Computed values

- Ag3Ba2Ga5 (Ibam): r2SCAN worst-axis ρ_0λ 35.0 ×10⁻¹⁶ Ω m²
- Ga3GePtRhSc3 (P-6): r2SCAN E_f -1.0 eV atom⁻¹
- CaZnGa (Pnma): r2SCAN shear modulus of elasticity 40.1 GPa, modulus of elasticity 96.9 GPa, lateral contraction ratio ν 0.21, theoretical density 4.69 g/cm³, B 54.8 GPa, Ranganathan–Ostoja-Starzewski anisotropy index 0.28
- Cd6F12Na (R-3): r2SCAN average Bader charge of Na 0.90 e, average Bader charge of Cd 1.43 e, average Bader charge of F -0.79 e